Computed values

Calculations on the layered Ruddlesden-Popper perovskite Ca₄Sn₃O₁₀ (stress-free, space group P21/c, the ideal Ruddlesden-Popper cell's axes a ≤ b) with PBEsol (remark: the same calculation in PBEsol on the r2SCAN+rVV10 structure missed its lab check; the Ruddlesden-Popper cell can't hold tilts that may lower it) yield an ion-clamped dielectric constant in the a direction of 4.21, a clamped-ion permittivity along the b axis of 4.21 and a high-frequency dielectric constant along c of 4.14. Calculations on HfCl₃* dissociation to HfCl₂* + Cl* over Si-terminated HfSi(210) (lattice constants b < c < a) with harmonic transition-state theory on optB88-vdW//rev-vdW-DF2 (remark: the same calculation in rev-vdW-DF2 missed its lab check on barriers) yield a log10 kf(200 °C) in s⁻¹ of 3.2, a log10 kf(300 °C) in s⁻¹ of 4.8, a log10 kf(400 °C) in s⁻¹ of 5.9 and a log10 of the backward rate constant in site⁻¹ s⁻¹ at 300 °C and unit coverages of 9.7. With ωB97M-V/SMD//B3LYP-D4, we obtain for the reaction of HF with Si(OH)₃–OSi(OSiH₃)₃ (model compound for SiO₂) that cleaves the Si–O linkage in aqueous solution (3 further explicit waters, etchant at 1 mol/L, associative path) (remark: this method missed its lab check) a free energy of the pre-reaction complex with respect to the isolated reactants at 25 °C of 24.2 kJ mol⁻¹, a G_rel of the 1st TS (Si–F formation with 3-fold H transfer, 25 °C, separated reactants as reference) of 59.5 kJ mol⁻¹, a Gibbs free energy at 25 °C of adduct intermediate Int1 referenced to the infinitely separated reactants of 9.9 kJ mol⁻¹, a Gibbs free energy of the second intermediate (adduct) relative to the separated reactants at 25 °C of 29.0 kJ mol⁻¹, a relative Gibbs energy of TS3 (Si-O scission and H transfer, 25 °C, separated reactants = 0) of 41.0 kJ mol⁻¹ and a product-complex free energy at 25 °C, referenced to the free reactants of 15.8 kJ mol⁻¹. Calculations on a surface Ir atom (bonded to O and 9 Ir, and to W of the adsorbate; 1.1 Å below the adsorbate-free surface's top heavy atom; one of 2 alike) beside reacted W(CO)6 (split into C4O4W (on Ir and O) and 2 × CO (on Ir)) on Ir(111), with a quarter layer of O in fcc hollows (2×2) (coverage 0.98 per nm²) with PBEsol ΔSCF on r2SCAN+rVV10 geometries (remark: its lab check passed, but had no case like this; other products may be lower) yield an Ir 4f7/2 binding energy (referenced to the Fermi level, calibrated to one measured line) of 60.72 eV and an Ir 4f7/2 binding energy shift relative to the substrate peak of -0.08 eV. Calculations on interstitial C at the coincidence interface of Si-terminated CoSi2(111) with β-Si3N4(0001) (one solute atom per 0.49 nm², matched at 4:1 surface cells, rotated by 0°, Si3N4 strained by -1.2% and -1.2%) with PBEsol (remark: the same calculation in r2SCAN missed its lab check; an idealized interface, with no sites tried inside the Si3N4; the fracture surfaces are metastable; includes a transfer of charge that parted faces wouldn't have) yield an effect of solute on work of separation, per solute atom, Rice-Wang (positive = cohesion-enhancing, negative = embrittling), Si₃N₄-side fracture surface carrying the solute of -0.27 eV. With HSE06, we obtain for a defect pair of Al incorporated on the Ti sublattice and a vacancy on the O sublattice in rutile titanium dioxide [P4₂/mnm] (charge 0, spin 1/2, about C1 symmetry, nucleus: Ti with 6 O at 1.99 to 2.08 Å, with the most spin) (remark: not checked against measurements) a ⁴⁷Ti quadrupolar coupling constant of 36.5 MHz and an asymmetry parameter η of 0.44. Calculations on the reaction AlFI2* → AlI2* + F* on Al/Rh-terminated RhAl(110) with optB88-vdW//rev-vdW-DF2 (remark: this method puts whole depositions too far uphill; a bond is so stretched that an adsorbate may be little more than its pieces; a pose with a barely broken bond is lower) yield a surface reaction energy ΔE, each adsorbate in its own cell of 1.14 eV. With ωB97M-V/SMD//B3LYP-D4 with 12 explicit outer waters plus a DLPNO-CCSD(T) correction found without them, we obtain for the reaction of [Hf(OH)₄(H₂O)₂] with H₃PO₄ in water to give [Hf(HPO₄)(OH)₂(H₂O)₃] and H₂O (ligand, in any protonation state: phosphate) (remark: not checked against measurements, and ωB97M-V/SMD's mean absolute error on binding constants is 1.8 log units) a log Keq at 25 °C of 9.7. With PBEsol on r2SCAN+rVV10 geometries, we obtain for SrTiO₃ (perovskite, 4 f.u.) with 1 In-for-Ti and 1 Nb-for-Ti substitutions (lowest arrangement found, stress-free, space group P1, pseudocubic axes a ≤ b ≤ c) (remark: not checked against measurements) a mean Born effective charge Z*aa of O of -2.81 e, a ⟨Z*bb⟩ of O of -2.82 e and a mean Z*cc(O) of -2.89 e. With r2SCAN ΔSCF, we obtain for a Hf atom (bonded to 1 H at 1.95 Å, 5 O at 2.01 to 2.50 Å and 1 N at 2.52 Å; bonded to the added H; 2.6 Å into the monoclinic HfO2(010) from the electrode's outer plane) at H on O's site (1.8 Å into the monoclinic HfO2(010) from the electrode's outer plane) in a stack of TiN(001)/m-HfO₂(010)/TiN(001) stack (remark: atoms' shifts narrowly missed their lab check; one small model of the interface; the stack has a lower, rebuilt form; without the defect, a final state screened by an electron from the metal, up to 1 eV under the poorly screened one; a final state screened by an electron from the metal, up to 1 eV under the poorly screened one; the frozen core made Hf's shifts 21% too large in test molecules) a defect-induced shift in the Hf 4f binding energy of the same atom of 0.35 eV. Calculations on [Ru(H₂O)₆]^3+ + C₃H₄N₂ <=> [Ru(C₃H₄N₂)(H₂O)₅]^3+ + H₂O (aqueous) (ligand, in any protonation state: pyrazole) with r2SCAN-D4/SMD//B3LYP-D4 with 12 explicit outer waters (remark: the same calculation in ωB97M-V/SMD missed its lab check; the method's mean absolute error on like measurements is 1.9 log units) yield a binding constant expressed as log10 K at 25 °C of 7.8. Calculations on Dy-substituted anatase TiO₂ with 2 Dy on the Ti sublattice and 1 vacancy on the O sublattice per 16 f.u. (lowest arrangement found, stress-free) with LDA (remark: the same calculation in r2SCAN+rVV10 missed its lab check; the rutile cell is partly reconstructed; the rutile cell can't hold a distortion that may lower it; the anatase cell is probably only metastable; these methods wrongly put other TiO2 phases below rutile) yield an energy with the rutile phase taken as zero of -20.4 meV per formula unit. With HSE06 on r2SCAN geometries, we obtain for a Zn atom (with a share of the trapped electrons; neighbours O at 1.94, 2.06 and 2.15 Å; nearest metal Ga at 2.44 Å; 1.74 Å from the defect) at an O vacancy (charge 0; the missing O was bonded to 1 In, 1 Ga and 2 Zn; nearest metals Zn at 1.7 Å, Ga at 1.8 Å, Zn at 2.3 Å, In at 2.4 Å and Zn at 2.9 Å) in amorphous InGaZnO₄ quenched at 3 K/ps (remark: such values missed their lab check; a learned potential made the glass) a ⁶⁷Zn quadrupolar coupling constant C_Q of 24.1 MHz and an electric field gradient asymmetry parameter of 0.71. Calculations on a 4-atom Pt cluster on the bare α-Al₂O₃(0001) surface (lowest form found, unreacted with the surface) with PBEsol (remark: the same calculation in r2SCAN+rVV10 missed its lab check; the flat form isn't level) yield an energy gain per atom on clustering of isolated adatoms (positive if clustering is favourable) of 1.84 eV, a dissociation energy for loss of one atom as an isolated adatom of 2.75 eV, an E_form per atom (vs. bulk metal) of 2.04 eV and an energy required to break up into separate 2- and 2-atom clusters on the surface of 3.29 eV. With scalar-relativistic r2SCAN, we obtain for an isolated pair of neutral Zn and Ir atoms (lowest electronic state found, classical scattering by the repulsive part of the potential, Zn striking Ir at rest, by laboratory energy) (remark: not checked against measurements) a Sn at 134 eV of 225 eV Å², a Sn at 402 eV of 435 eV Å², a Sn at 1340 eV of 833 eV Å² and a Sn at 4020 eV of 1420 eV Å². With RPBE//rev-vdW-DF2, we obtain for the reaction NH3* → NH2* + H* on Ru(0001) precovered with 2.9 tmm per nm² (1.02 nm² cell, tmm: trimethylenemethane) (remark: the reactant is unbound in this method, so this means little) an activation barrier relative to the adsorbed reactant of 1.13 eV. With r2SCAN, we obtain for interstitial C in monoclinic hafnium oxide [P2₁/c] (charge +2, C1 symmetry, local vibrational mode: the 3rd highest of 3, mostly of atoms other than the defect's C) (remark: may lie within the host's longitudinal optical band) a mode kinetic energy fraction on O at 1.31 Å from the defect's C of 0.45, a mode kinetic energy fraction on O at 1.33 Å from the defect's C of 0.40 and a fraction of the mode's kinetic energy localized on the defect's C atom of 0.10. With ωB97M-V//ωB97X-D3(BJ), we obtain for the gas-phase dissociation Ti(iPr)Cl3⁻ → Ti(iPr)Cl2 + Cl⁻ (remark: not checked against measurements) an E_diss at 0 K of 2.92 eV. With harmonic transition-state theory on optB88-vdW//rev-vdW-DF2, we obtain for the elementary step Mo(CH2CHCH2)(CO)2* + * → Mo(CO)2* + CH2CHCH2* on Mo(321) (remark: the same calculation in rev-vdW-DF2 missed its lab check on barriers; the barrier may be far too high, as the path may not begin at the reactant's lowest pose; DFT didn't follow the whole path) a log10 kf(200 °C) in s⁻¹ of 3.2, a log10 kf(300 °C) in s⁻¹ of 4.9, a log10 kf(400 °C) in s⁻¹ of 6.1 and a log10 of the backward rate constant in site⁻¹ s⁻¹ at 300 °C and unit coverages of 2.9. With HSE06 on r2SCAN geometries, we obtain for an In atom (bonded to 5 O at 2.06 to 2.29 Å) in amorphous In-Zn oxide (In:Zn = 5:1) (defect-free, quenched sample 1) (remark: such values missed their lab check, which had only other elements; a learned potential made the glass) a ¹¹⁵In nuclear quadrupole coupling constant (C_Q) of -296 MHz. With TASK, we obtain for Ta3B2 [P4/mbm] (remark: not checked against measurements) a ballistic conductance per unit area across the (001) plane of 0.605 ×10¹⁵ S/m², a ballistic conductance per unit area across the (100) plane of 0.444 ×10¹⁵ S/m², a ballistic conductance per unit area across the (110) plane of 0.434 ×10¹⁵ S/m², a ballistic conductance per unit area across the (101) plane of 0.555 ×10¹⁵ S/m², a ballistic conductance per unit area across the (111) plane of 0.526 ×10¹⁵ S/m² and an orientation-averaged ballistic conductance per unit area of 0.485 ×10¹⁵ S/m². Calculations on the gas-phase electron-impact dissociative ionization TaO(NH₂)₂ + e⁻ → O⁺ + Ta(NH₂)₂ + 2e⁻ with r2SCAN-D4//ωB97X-D3(BJ) (remark: not checked against measurements) yield a 0 K thermochemical limit for the reaction of 22.19 eV. With optB88-vdW//rev-vdW-DF2, we obtain for SiH₂Cl on Si-terminated C54 TiSi₂(111) with 8.8 preadsorbed Br atoms per nm² (1.36 nm² cell) (remark: the same calculation in rev-vdW-DF2 missed its lab check on clean surfaces; the surface itself rearranges; the layer has a lower arrangement that the search missed; the search may have missed a lower arrangement of the layer; may include a further rebuilding of the surface; the layer is metastable) an energy of formation from SiH₄(g), HCl(g) and H₂(g) of -0.84 eV and a ΔE_ads relative to the clean surface (positive = weaker adsorption) of 0.51 eV. Calculations on SiH3(NMe2) adsorbed on bare RuAl(110) (coverage 1.00 per nm², intact) with vdW-DF2 (remark: the same calculation in r2SCAN+rVV10 missed its lab check; at best metastable, as a reacted form is lower in r2SCAN+rVV10) yield an Ead (negative values indicate attraction to the surface) of -0.62 eV. With r2SCAN-D4//ωB97X-D3(BJ), we obtain for the gas-phase dissociative ionization e⁻ + MoOCl(OEt) → MoOCl + OEt⁺ (rearranged) + 2 e⁻ (remark: not checked against measurements) a 0 K thermochemical limit for the reaction of 10.45 eV. Calculations on the reaction Si-H + H2O → Si-OH + H2 of one molecule with one Si-H bond in amorphous hydrogenated silicon nitride (SiN:H) with 20 atomic percent hydrogen (simulation cell Si₄₄N₆₂H₂₆) (at one 1.48 Å bond picked as typical, with the attacked Si bonded to H at 1.48, N at 1.73, N at 1.74 and N at 1.81 Å, and the leaving H to 1 Si) with transition-state theory on r2SCAN+rVV10 (remark: not checked against measurements; the glass is a bond-switching model; may be several orders of magnitude too high; no tunnelling or back reaction) yield a log₁₀ k (k in s⁻¹, from the reactant complex, 25 °C) of -25.7 and a log10 per-bond rate (s⁻¹, equilibrated with 1 bar of gas, 25 °C) of -25.7. With r2SCAN, we obtain for a defect pair of C incorporated on the Si sublattice and N incorporated on the O sublattice in quartz (silica) [P3₂21] (charge -1, C1 symmetry, local vibrational mode: the 4th highest of 4, mostly of atoms other than the defect's N and C, in a phonon gap) (remark: its lab check passed, but had no case like this; the structure may be metastable in r2SCAN) a ¹²C→¹³C isotope shift of the harmonic frequency for the defect's C atom of -1.8 cm-1. With r2SCAN + T-matrix and Boltzmann transport, we obtain for Se incorporated on the As sublattice in B3 aluminum arsenide (charge +1, no free-carrier scattering, 1e20 defects/cm³) (remark: this method missed its lab check on dopants that give free carriers; the defect's scattering is probably a little low; the change in the bonds probably reaches beyond the atoms calculated) a 200 K lattice thermal conductivity of 141 W m-1 K-1, a 400 K lattice thermal conductivity of 62.6 W m-1 K-1 and a 600 K lattice thermal conductivity of 38.0 W m-1 K-1. Calculations on the reaction H2O(g) → OH* + H* (dissociative adsorption) at the two atoms of the upper terrace's last dimer (bare Si and bare Si) on otherwise H-covered Si(001)-2×1 with rebonded SB steps (4.73 nm² cell) with transition-state theory on HSE06-D3(BJ)//r2SCAN+rVV10 with a ωB97M-V cluster correction (remark: r2SCAN+rVV10 missed its lab check on barriers) yield a log10 of the rate constant in s⁻¹ from the adsorbed state at 1000 °C of 11.9. Calculations on O-vacancy defect in a-In-Ga-Zn-O of metal composition In:Ga:Zn = 4:1:1 (atomic) (174-atom sample no. 6) with r2SCAN + transition-state theory (remark: a learned potential made the glass; not checked against measurements) yield a log10 of the defect diffusion coefficient in cm²/s for charge state +2 at 100 °C of -12.8, a log10 of the defect diffusion coefficient in cm²/s for charge state +2 at 200 °C of -10.5, a log10 of the defect diffusion coefficient in cm²/s for charge state +2 at 300 °C of -9.1 and a log10 of the defect diffusion coefficient in cm²/s for charge state +2 at 400 °C of -8.1. Calculations on V_O in amorphous In-Ga-O (In:Ga = 2:1 at. ratio) (180-atom sample no. 3) with HISS + transition-state theory with r2SCAN prefactors (remark: a learned potential made the glass; not checked against measurements) yield a log10 D_eff [cm²/s] (T = 200 °C, EF = CBM, trapping at q = 0) of -17.4, a log10 D_eff [cm²/s] (T = 300 °C, EF = CBM, trapping at q = 0) of -14.3 and a log10 D_eff [cm²/s] (T = 400 °C, EF = CBM, trapping at q = 0) of -12.1. With PBEsol, we obtain for AlB2-type tantalum diboride [P6/mmm] (remark: not checked against measurements) a Fermi surface area (both spin channels included) of 53.3 Å⁻², a vF (Fermi-surface average) of 9.90 ×10⁵ m/s and a N(EF) of 0.318 states/(eV atom).